Task: estimate the PET-OMat-S (machine-learned potential) result for a neutral Pt vacancy defect in GaHg₂Pb₂Pt (R-3m, #166) (24-atom cell, chemical potentials of the pure elements).
Answer: formation enthalpy 0.9 eV

Q: What does BLYP give for a neutral Zn antisite on the Sb site (site 3 of 4) in Fe₂HgSb₄Zn (P-3m1, #164) (48-atom cell, chemical potentials of the pure elements) (remark: doubtful: it includes the strain energy of another functional's geometry)?
A: The formation enthalpy is -0.4 eV.

Q: What does GGA-PBE give for a neutral Te vacancy defect in KLaTe₂ (R-3m, #166) (28-atom cell, chemical potentials of the pure elements)?
A: The formation enthalpy is 3.9 eV.

Q: What does SevenNet-0 (machine-learned potential) give for a neutral Sn vacancy in Cs2SnI6 (Fm-3m) (36-atom cell, from the pure elements)?
A: The formation enthalpy is 4.0 eV.

Task: estimate the GGA-PBEsol result for a neutral Ir vacancy in WTiIr2O8 (Immm) (24-atom cell, from the pure elements).
Answer: formation enthalpy 0.6 eV

Task: estimate the DFT-LDA result for a neutral In vacancy (next to 1 Ga and 3 Se) in In2Ga2S3Se (P3m1) (32-atom cell, from the pure elements) (remark: doubtful: it includes the strain energy of another functional's geometry).
Answer: formation enthalpy 2.7 eV

Q: What does SevenNet-l3i5 (machine-learned potential) give for a neutral Ir antisite on the Li site (site 1 of 2) in IrLi₂O₆Re (R3, #146) (40-atom cell, chemical potentials of the pure elements)?
A: The formation enthalpy is 4.6 eV.

Q: What does GGA-PBEsol give for a neutral Bi-on-Cu antisite in Cu2SnBi (P-6m2) (32-atom cell, from the pure elements)?
A: The formation enthalpy is 1.5 eV.

Task: estimate the SCAN result for the neutral Cd self-interstitial in CdSn₂Te₃ (P-3m1, #164) (24-atom cell, chemical potentials of the pure elements) (remark: doubtful: it includes the strain energy of another functional's geometry).
Answer: formation enthalpy 1.0 eV

Task: estimate the MACE-MPA-0 (machine-learned potential) result for a neutral Y antisite on the Sc site (site 3 of 4) in InN₈Sc₄Y₃ (Pm, #6) (32-atom cell, chemical potentials of the pure elements).
Answer: formation enthalpy 0.5 eV

Q: What does SevenNet-0 (machine-learned potential) give for a neutral Ir vacancy defect in IrO₄Ti (Cmmm, #65) (24-atom cell, chemical potentials of the pure elements)?
A: The formation enthalpy is 3.0 eV.

Q: What does PET-OMat-S (machine-learned potential) give for a neutral interstitial N atom in alpha-FeSi₂ (24-atom cell, chemical potentials of the pure elements)?
A: The formation enthalpy is 1.3 eV.

Task: estimate the GGA-PBE result for a neutral interstitial Cu atom in GeIn₂O₇Si (Cm, #8) (33-atom cell, chemical potentials of the pure elements).
Answer: formation enthalpy 2.8 eV

Q: What does SevenNet-0+D3(BJ) (machine-learned potential) give for the neutral N self-interstitial in In₃N₆Sc₂Y (P3m1, #156) (36-atom cell, chemical potentials of the pure elements)?
A: The formation enthalpy is 1.8 eV.

Task: estimate the DFT-LDA result for a neutral Li interstitial in GaAl3O6 (R3) (40-atom cell, from the pure elements).
Answer: formation enthalpy 2.2 eV

Q: What does GGA-PBE give for a neutral O vacancy defect (12-fold site) in LaO₃Y (P3m1, #156) (30-atom cell, chemical potentials of the pure elements)?
A: The formation enthalpy is 6.1 eV.

Task: estimate the DFT-LDA result for a neutral Si-on-Ge antisite in GeSi5 (Cmc21) (36-atom cell, Ge-rich) (remark: doubtful: it includes the strain energy of another functional's geometry).
Answer: formation enthalpy -0.2 eV

Task: estimate the GGA-PBEsol result for the neutral S self-interstitial in zincblende SZn (32-atom host supercell, Zn-rich regime).
Answer: formation enthalpy 4.0 eV

Task: estimate the DFT-LDA result for a neutral C vacancy defect (next to 3 Si and 1 Sn) in ordered Sn₀.₁₂₅Si₀.₈₇₅C (F-43m, #216) (32-atom cell, chemical potentials of the pure elements).
Answer: formation enthalpy 2.2 eV

Task: estimate the PET-OMat-S (machine-learned potential) result for a neutral N vacancy defect in rocksalt NZr (32-atom host supercell, N-rich regime).
Answer: formation enthalpy 3.3 eV

Q: What does PET-OMat-S+D3(BJ) (machine-learned potential) give for a neutral Se antisite on the S site in HfSSe₃Zr (P3m1, #156) (+0.75% biaxial (0001) strain, 24-atom supercell, elemental reference states)?
A: The formation enthalpy is 0.5 eV.

Q: What does GGA-PBEsol give for a neutral In vacancy (site 3 of 3) in In6P3As2Sb (P-4m2) (24-atom cell, from the pure elements)?
A: The formation enthalpy is 3.7 eV.

Task: estimate the SCAN result for a neutral interstitial He atom in CGe₅ (P3m1, #156) (24-atom host supercell, Ge-rich regime) (remark: doubtful: it includes the strain energy of another functional's geometry).
Answer: formation enthalpy 0.9 eV

Task: estimate the GGA-PBEsol result for a neutral Sb vacancy defect in ClSbSr₂ (P3m1, #156) (36-atom cell, chemical potentials of the pure elements).
Answer: formation enthalpy 3.2 eV

Q: What does GGA-PBE give for a neutral interstitial Li atom in BN (Fmm2, #42) (24-atom host supercell, N-rich regime) (remark: doubtful: it includes the strain energy of another functional's geometry)?
A: The formation enthalpy is 1.9 eV.

Q: What does MACE-MPA-0 (machine-learned potential) give for a neutral In vacancy defect in InSb (P3m1, #156) (36-atom host supercell, Sb-rich regime)?
A: The formation enthalpy is 1.1 eV.

Task: estimate the optB88-vdW result for a neutral Si antisite on the Co site (next to 7 Si and 1 V) in CoNiSi₃V (R3m, #160) (36-atom cell, chemical potentials of the pure elements) (remark: doubtful: it includes the strain energy of another functional's geometry).
Answer: formation enthalpy 2.9 eV

Q: What does PET-MAD-S 1.6+D3(BJ) (machine-learned potential) give for a neutral In antisite on the As site (next to 2 Al, 1 Ga and 1 In) in AlAs₃GaIn₂Sb (Pm, #6) (32-atom cell, chemical potentials of the pure elements)?
A: The formation enthalpy is 2.7 eV.

Task: estimate the GGA-PBEsol result for a neutral P-on-B antisite in InBP2 (R3m) (28-atom cell, from the pure elements).
Answer: formation enthalpy 0.2 eV

Q: What does PBE+D3(BJ) give for a neutral Se vacancy defect (site 1 of 3) in Ga₂In₂Se₃Te (P3m1, #156) (32-atom cell, chemical potentials of the pure elements)?
A: The formation enthalpy is 2.3 eV.

Q: What does PET-OMat-S (machine-learned potential) give for a neutral Co-on-Fe antisite in FeCoB2 (Pmn21) (32-atom cell, from the pure elements)?
A: The formation enthalpy is 0.0 eV.

Q: What does SevenNet-0 (machine-learned potential) give for a neutral Sr vacancy defect in Ir₄ScSr (F-43m, #216) (24-atom cell, chemical potentials of the pure elements)?
A: The formation enthalpy is 2.5 eV.